r2SCAN gives Mg$_2$VN$_3$ (Cmc2$_1$) a one-dimensional r.m.s. amplitude of vibration of magnesium atoms at 298 K of 0.082 Å, a one-dimensional r.m.s. amplitude of vibration of vanadium atoms at 298 K of 0.062 Å and a one-dimensional r.m.s. amplitude of vibration of nitrogen atoms at 298 K of 0.078 Å.
r2SCAN gives Cu$_2$Al$_6$O$_5$(BO$_3$)$_4$ (Cm) a one-dimensional r.m.s. amplitude of vibration of copper atoms at 298 K of 0.110 Å, a one-dimensional r.m.s. amplitude of vibration of aluminum atoms at 298 K of 0.063 Å, a one-dimensional r.m.s. amplitude of vibration of boron atoms at 298 K of 0.069 Å and a one-dimensional r.m.s. amplitude of vibration of oxygen atoms at 298 K of 0.076 Å.
r2SCAN gives Y$_3$MnAu$_5$ (R$\bar{3}$) a one-dimensional r.m.s. amplitude of vibration of yttrium atoms at 298 K of 0.102 Å, a one-dimensional r.m.s. amplitude of vibration of manganese atoms at 298 K of 0.102 Å and a one-dimensional r.m.s. amplitude of vibration of gold atoms at 298 K of 0.111 Å.
r2SCAN gives Mg3CdO4 (Pmn21) a one-dimensional r.m.s. amplitude of vibration of magnesium atoms at 298 K of 0.080 Å, a one-dimensional r.m.s. amplitude of vibration of cadmium atoms at 298 K of 0.089 Å and a one-dimensional r.m.s. amplitude of vibration of oxygen atoms at 298 K of 0.083 Å.
r2SCAN gives delafossite CuGaO$_2$ a one-dimensional r.m.s. amplitude of vibration of copper atoms at 298 K of 0.098 Å, a one-dimensional r.m.s. amplitude of vibration of gallium atoms at 298 K of 0.063 Å and a one-dimensional r.m.s. amplitude of vibration of oxygen atoms at 298 K of 0.068 Å.
r²SCAN+rVV10 predicts that Ho2Se3 (Fddd) has a one-dimensional r.m.s. amplitude of vibration of holmium atoms at 298 K of 0.091 Å and a one-dimensional r.m.s. amplitude of vibration of selenium atoms at 298 K of 0.092 Å.
r²SCAN+rVV10 gives Sr$_2$As (I4/mmm) a one-dimensional r.m.s. amplitude of vibration of strontium atoms at 298 K of 0.126 Å and a one-dimensional r.m.s. amplitude of vibration of arsenic atoms at 298 K of 0.107 Å.
r2SCAN predicts that avogadrite (KBF$_4$) (Pnma) has a one-dimensional r.m.s. amplitude of vibration of potassium atoms at 298 K of 0.159 Å, a one-dimensional r.m.s. amplitude of vibration of boron atoms at 298 K of 0.144 Å and a one-dimensional r.m.s. amplitude of vibration of fluorine atoms at 298 K of 0.191 Å.